DFT results

Crystal; Symmetry; System; measured; Theory; Remark; Result
antifluorite Rb2O (110) surface; #225; thickness t = 4.7 Å; -; HISS; -; calculated lowest direct band-gap energy E_dir 1.961 eV
monoclinic ZnCaAs (001) surface; #12; thickness t = 12.7 Å; -; PET-MAD-S 1.6 (machine-learned potential); -; specific surface energy 0.5 J/m²
TmNi4In; F-43m; neutral In vacancy, 24-atom cell; -; DFT (r2SCAN); doubtful; "D(E) averaged from about 0.4 eV below to about 0.4 eV above E_F 1.316 states/eV per atom; total spin magnetic moment of the cell 9.456 μ_B"
orthorhombic Au3Ba6SbAs2; #71; -; -; optB88-vdW; doubtful; effective mass of electrons 0.13 m_e
AlScGe; -; (100) slab, ~8 Å thick, indexed on the ordered crystal's axes, outermost Al replaced by Ga; -; hybrid DFT (HSE06); -; D(E) averaged from about 0.2 eV below to about 0.2 eV above E_F 0.355 states/eV per atom
hexagonal NbSe2; #194; S_Se (site 2 of 2), substituted fraction x = 1/32; -; r2SCAN+D3(BJ); -; "a-axis lattice constant 3.468 angstrom; unit-cell parameter c 24.97 angstrom; average distance from the impurity site to the 3 nearest atoms 2.447 angstrom; per-atom volume change ΔV/V_0 -0.250 %"
NbNi4; Imma; (001) surface, 6.1 Å film; -; DFT (r2SCAN); -; WF 4.7 eV
FeNbGe2; P4/nmm; (100) surface, 5.4 Å film; -; DFT-PBEsol; -; net spin moment 0.4 μ_B/atom
rocksalt ZrN (001) surface; -; thickness t = 6.8 Å; -; DFT-PBEsol; -; specific surface energy 1.6 J/m²
rhombohedral TaBiBa2O6; -; Sn_Ta, substituted fraction x = 1/4; -; SCAN+rVV10; doubtful; total spin magnetic moment of the cell 1 μ_B
orthorhombic Cu2O (100) surface; #63; thickness t = 7.4 Å; Cu2O (cuprite, Pn-3m): electron affinity = 3.1 eV (300 K, approximate); DFT-PBEsol; -; electron affinity χ 4.4 eV
triclinic Ga3In3P2Sb3As; #1; -; -; GW (G₀W₀@r2SCAN); -; calculated band gap 0.5 eV
tetragonal BiCuAu5; #123; -; -; rMS-RPBEl; -; D(E) averaged from about 0.4 eV below to about 0.4 eV above E_F 0.360 states/eV per atom
trigonal InNi2PdSb; #156; -; -; optPBE-vdW; -; D(E) averaged from about 0.4 eV below to about 0.4 eV above E_F 0.532 states/eV per atom
monoclinic Cu4Au2Pt3 (100) surface; #12; thickness t = 16.0 Å; -; DFT (r2SCAN); -; D(E) averaged from about 0.2 eV below to about 0.2 eV above E_F 0.455 states/eV per atom
NaReF6; Fm-3m; Cr substituting for Re, 1 in 4; -; DFT (r2SCAN); doubtful: the run may have ended in a false, metastable or unconverged electronic or spin state; energy of substitution -1.0 eV